Simulation summary

With ωB97X-D3(BJ), we obtain for gaseous acac⁻ (singlet, anion of: the neutral radical of the acetylacetonato ligand) a shortest carbon–hydrogen bond length of 1.095 angstrom, a longest C–H bond length of 1.101 angstrom, a shortest C–C bond length of 1.417 angstrom, a longest C–C bond distance of 1.538 angstrom and a carbon–oxygen bond length of 1.250 angstrom. With ωB97M-V/SMD//B3LYP-D4, we obtain for the first transition state in the aqueous oxidation of the Si-Ge bond of Si(GeH3)F2-GeH3 (a cluster model of SiGe) by H2O2 (3 further explicit waters, etchant at 1 mol/L, multistep oxidation; at this point: Si-O forms and H transfer) a Si-Ge WBO (bond to leaving group) of 0.91, a net atomic charge of the silicon centre from intrinsic atomic orbitals of 1.22 e, a charge of the departing Ge atom in the intrinsic atomic orbital basis of 0.16 e and a WBI(Si–O, forming) of 0.42. With LAK on r2SCAN geometries, we obtain for a Ga atom (bonded to 5 O; 3.98 Å from the defect) at an O vacancy holding one H (charge -1; as H on metal; the missing O was bonded to 3 Ga; nearest metals Ga at 1.5 Å, Ga at 1.7 Å, Ga at 2.1 Å, Ga at 3.2 Å and Ga at 3.4 Å) in amorphous GaZnO_x (Ga/Zn = 5/1) (remark: such values missed their lab check; a learned potential made the glass; metals trap two of the electrons, and in HSE06 such forms are almost never as stable as charge +1) a C_Q(⁷¹Ga) of 15.3 MHz. Calculations on W solute at the (10-12)[1-210] symmetrical tilt grain boundary in hcp Ru (1 solute atom per 0.69 nm²) with PBEsol (remark: the same calculation in r2SCAN missed its lab check) yield a solute binding energy at the most stable site relative to a substitutional site in bulk Ru, negative if bound of -0.25 eV. With ωB97M-V//ωB97X-D3(BJ), we obtain for the gas-phase dissociation MnCl(CO)⁻ → Mn(CO)⁻ + Cl (remark: not checked against measurements; spin-contaminated; the ion may have a lower form) an E_diss at 0 K of 4.86 eV. Calculations on O on Ge's site in diamond-cubic Ge (Fd-3m) (charge -2, O relaxed off the site, like an interstitial beside a vacancy, no free-carrier scattering, 1e20 defects/cm³) with PBEsol (partly with r2SCAN force constants) + T-matrix and Boltzmann transport (remark: the same calculation in r2SCAN missed its lab check on dopants that give free carriers; rough, as its electronic state depends on the k-points; the host's gap nearly or wholly closes in this functional; rough, as it relaxed to another structure than r2SCAN's; that move may be an artifact of one k-point; rough, as its distortion may be an artifact of one k-point) yield a lattice thermal conductivity suppression (1 − κL/κL,0) at room temperature of 65 % and a thermal resistivity increment ΔW (300 K) of 38 m K/kW. With HSE06 on r2SCAN geometries, we obtain for a Ga atom (neighbours O at 1.85, 1.85 and 1.86 Å; H at 1.59 Å; nearest metal Ga at 3.22 Å; 1.59 Å from the defect) at an O vacancy holding one H (charge +1; as H on metal; the missing O was bonded to 2 In, 1 Ga and 1 Zn; nearest metals Ga at 1.9 Å, In at 2.4 Å, In at 2.5 Å, Zn at 2.6 Å and In at 3.4 Å) in amorphous mixed oxide of indium, gallium and zinc in the atomic proportions 3:1:1 (remark: such values missed their lab check; a learned potential made the glass) a C_Q(⁷¹Ga) of 11.1 MHz and an electric field gradient asymmetry parameter of 0.49. With scalar-relativistic LDA, we obtain for a neutral W atom interacting with a neutral Pt atom in vacuum (most stable electronic state found within the spin-unrestricted approach) (remark: unlike r2SCAN's) a 2M_S at R = 0.6 Å of 0.00, a 2M_S at R = 1.4 Å of 2 and a 2M_S at R = 2 Å of 2. With HSE06, we obtain for C on O's site in bixbyite In2O3 (Ia-3) (in its lowest form at each charge) (remark: not checked against measurements) a formation energy change ΔE_form at the VBM for defect charge +2 and a -1.5% hydrostatic change in cell volume of 217 meV, a formation energy change ΔE_form at the VBM for defect charge +2 and a +1.5% hydrostatic change in cell volume of -228 meV, an E_f(ε) − E_f(0) for charge state q = +2 with EF at the VBM, biaxial strain ε = -2% in the (001) plane, most favorable orientation of 173 meV, an E_f(ε) − E_f(0) for charge state q = +2 with EF at the VBM, biaxial strain ε = +2% in the (001) plane, most favorable orientation of -439 meV, a formation energy at -1% strain under [110] uniaxial stress relative to the unstrained crystal, charge state +2, energetically most favourable orientation, Fermi level at the valence band maximum of -16 meV and a formation energy at +1% strain under [110] uniaxial stress relative to the unstrained crystal, charge state +2, energetically most favourable orientation, Fermi level at the valence band maximum of -90 meV. With transition-state theory on r2SCAN+rVV10, we obtain for the reaction O-H* + B2H6 → O-BH2* + BH3* + H2 (with further changes of bonds) on non-crystalline SiO2 with 4.1 surface OH groups per square nanometer (surface cell area 1.45 nm², p = 10 Pa) (remark: not checked against measurements; one patch of a glass that a learned potential made; other bonds change too; the slab has a lower form) an Arrhenius activation energy for desorption of the gaseous product at 250 °C of 0.05 eV, a log10 of the product desorption prefactor in s⁻¹ (250 °C) of 12.4 and a log10 k_des (k_des in s⁻¹) for the gaseous product at 250 °C of 11.9. With optB88-vdW//rev-vdW-DF2, we obtain for the reaction SiF2I2* → SiFI2* + F* on Si-terminated NbSi2(10-12) (remark: not checked against measurements) a surface reaction energy ΔE, each adsorbate in its own cell of -0.76 eV. With HSE06 on r2SCAN geometries, we obtain for a Zn atom (bonded to 4 O at 1.88 to 2.01 Å) in InGaZnO4 (amorphous, quench rate = 3 K/ps) (no defects, quench #8) (remark: such values missed their lab check; a learned potential made the glass) a nuclear quadrupole coupling constant C_Q of ⁶⁷Zn of 21.9 MHz. Calculations on the reaction AlH3(N(CH3)3)* → AlH3* + N(CH3)3* on Al-terminated θ-CuAl2(001) precovered with 21.9 Cu per nm² (in-plane cell area 1.46 nm²) with harmonic transition-state theory on optB88-vdW//rev-vdW-DF2 (remark: the same calculation in rev-vdW-DF2 missed its lab check on clean surfaces' barriers; the layer has a lower arrangement that the search missed; the barrier may be far too high, as the path may not begin at the reactant's lowest pose; the surface itself rearranges; counts from the reactant's rearranged layer; the top may be too high, as its layer is in a higher form than the reactant's; the layer is metastable; may be too fast, as any rise to the separated fragments isn't counted) yield a log10 of the reactive sticking probability at 300 °C of 0.0. With r2SCAN-D4/SMD//B3LYP-D4, we obtain for the aqueous oxidation of the Ge-Si bond of Ge(SiH3)(OH)2-SiH3 (a cluster model of SiGe) by HO2⁻ (no further explicit waters, etchant at 1 mol/L, multistep oxidation) (remark: this method missed its lab check; with so few waters the separated reactants lie too high, so the etchant seems too reactive) a G_rel of the reactant complex (RC) at 25 °C, with the infinitely separated reactants set to zero of -18.9 kJ mol⁻¹, a free energy of the Si–O bond-forming transition state TS1 relative to the isolated reactants at 25 °C of -7.5 kJ mol⁻¹, a relative Gibbs free energy of Int1 (bond unbroken, 25 °C, separated reactants = 0) of -45.5 kJ mol⁻¹, a Gibbs energy of the second reaction intermediate referenced to the infinitely separated reactants (after bond scission, with no group in its place, 25 °C) of -47.4 kJ mol⁻¹, a Gibbs energy of the third transition state relative to the separated reactants (Ge-O forms and O-O breaks, 25 °C) of -32.6 kJ/mol and a product-complex free energy at 25 °C, referenced to the free reactants of -483.8 kJ mol⁻¹. With rev-vdW-DF2, we obtain for orthorhombic Pd2N (Pnnm) (remark: not checked against measurements; counts from a falsely ferromagnetic state of an element; has imaginary modes) a formation energy per atom of 0.58 eV/atom. With harmonic transition-state theory on rev-vdW-DF2, we obtain for the reaction ZrCl3* → ZrCl2* + Cl* on Si-terminated ZrSi2(021) (axes c < a < b) (remark: this method missed its lab check on barriers) a log10 of the forward rate constant in s⁻¹ at 200 °C of 3.2, a log10 of the forward rate constant in s⁻¹ at 300 °C of 4.8, a log10 of the forward rate constant in s⁻¹ at 400 °C of 6.0 and a log10 kb (s⁻¹ per site, unit coverages) at 300 °C of 5.0.